Calculated properties

MnAl2Ge (space group Cmcm), -1.5% (010) biaxial strain; r2SCAN; computed band gap: 0.00 eV
Mg3La2LuN3O3 (space group C2/m); PBEsol (remark: doubtful); hole mass (harmonic mean over directions): 0.906 m_e
Rb4TeSSe4 (space group Cm), +1.6% (100) biaxial strain; DD-RSH-CAM; computed band gap: 2.33 eV
HfVSnS6 (space group P3m1), ferromagnetic (10-10) sheets with alternating magnetization; mTASK; net magnetic moment: 0.00 μB/atom